Computed values

interstitial H near the interface of HfO2 on Ga-terminated GaAs(001), 0.1 Å into the GaAs from interface 2, the lower cation-terminated (001) face of GaAs against HfO2, bonded to 1 O at charge +1, bonded to 1 Ga + 1 Hf at charge -1; r²SCAN (remark: one site in one model; a metastable level in HSE06; the H stays a proton, with its electrons on the stack's own atoms; the same calculation in HSE06 missed its lab check); (0/-1) charge transition level above the VBM of GaAs 0.57 eV
Ga substituting for As near the interface of Al2O3 with As-terminated GaAs(001), 3.4 Å into the GaAs from interface 2, the lower As-terminated (001) face of GaAs against Al2O3, at a site bonded to 4 Ga; HISS (remark: one site in one model; not converged with the cell's size; the same calculation in HSE06 missed its lab check); (0/-1) charge transition level above the VBM of GaAs 0.62 eV